First-principles data

Task: estimate the DFT-HSE06 result for BiIn$_{2}$Se (Imma, No. 74) (remark: doubtful: it includes the strain energy of another functional's geometry).
Answer: ΔE relative to the C2/m configuration 27.61 meV atom⁻¹

Task: estimate the PET-OMat-S (machine-learned potential) result for ordered PbS$_{0.5}$Te$_{0.5}$ (C2/m, No. 12).
Answer: ΔE relative to the C2/m configuration -11.88 meV atom⁻¹

Task: estimate the rev-vdW-DF2 result for CdClI (Cm) (Cm order with 50% unlike pairs).
Answer: ΔE relative to the C2/m configuration 30.90 meV atom⁻¹

Q: What does N12 give for Hf$_{2}$S$_{8}$SnZr (P1, No. 1) (P1 ordered phase) (remark: doubtful: it includes the strain energy of another functional's geometry)?
A: The ΔE relative to the C2/m configuration is 1.066 meV atom⁻¹.

Task: estimate the r2SCAN+rVV10 result for Ag2Sb2MnSe6 (C2/c) (remark: doubtful: it includes the strain energy of another functional's geometry).
Answer: ΔE relative to the C2/m configuration 6.169 meV atom⁻¹

Q: What does vdW-DF2 give for AlO$_{4}$W (Cm, No. 8) (remark: doubtful: it includes the strain energy of another functional's geometry)?
A: The ΔE relative to the C2/m configuration is 132.6 meV atom⁻¹.

Q: What does PET-OMAD-S (machine-learned potential) give for Ga$_{2}$InN$_{5}$Sc$_{2}$ (P1, No. 1)?
A: The ΔE relative to the C2/m configuration is 1.282 meV atom⁻¹.

Q: What does DFT-PBEsol give for PbSnTe$_{2}$ (C2/m, No. 12)?
A: The ΔE relative to the C2/m configuration is 0.282 meV atom⁻¹.